TaTlCa2O6 [P4/mmm] was studied in SevenNet-0 (machine-learned potential), where its V/N equals 14.3 Å³ per atom.